Within r2SCAN+rVV10//rev-vdW-DF2, the reaction Ta(CH3O)3(NH3)* → Ta(CH3O)3(NH2)* + H* on N-terminated ε-TaN(10-11) (remark: this method puts whole depositions too far uphill) is found to have an energy of reaction with all species adsorbed separately of -1.83 eV.
Within rev-vdW-DF2//r2SCAN+rVV10, the etch step (*Si)(*SiF)SiF2 + H(g) → (*Si)SiHF2 + *SiF• (H• breaking the Si-Si chain bond; once the site has reacted with 1 F2) on Si(110):F (1 F per top Si) (simulation cell of 1.25 nm²) (remark: not checked against measurements) is found to have a reaction energy from separated reactants to product of -1.35 eV.
The reaction [C5H13O2Si]* + Ru(tmm)(CO)3 → [C5H13O2Si]Ru(tmm)(CO)2* + CO (Ru(tmm)(CO)3 = tricarbonyl(trimethylenemethane)ruthenium) at a full inhibitor layer of trimethoxy(propyl)silane (bound by Si(nPr)(OMe)3 + H* → SiC5H13O2* + CH4O; 1.6 per nm²) on amorphous Ta<sub>2</sub>O<sub>5</sub> surface with an OH density of 4.7 nm⁻² (A = 1.27 nm² per cell) was studied in rev-vdW-DF2//r2SCAN+rVV10 (remark: not checked against measurements; one patch of a glass that a learned potential made; the slab has a lower form), where its reaction energy to the adsorbed products, relative to the separated reactants equals 1.03 eV and its reaction energy from the separated reactants to the separated products equals 1.19 eV.
The etch step *MoF3 + *F → MoF4(g) (the Mo is an adatom, and takes F from the terrace) on Mo(110) + 3.6 F nm⁻² (terrace) (surface area of 1.12 nm² per cell) was studied in RPBE//r2SCAN+rVV10 (remark: not checked against measurements; a structure isn't fully relaxed), where its energy of reaction to the adsorbed products, desorption energy not included equals 0.12 eV and its ΔE<sub>rxn</sub> with the product adsorbed in its lowest-energy form found equals -0.35 eV.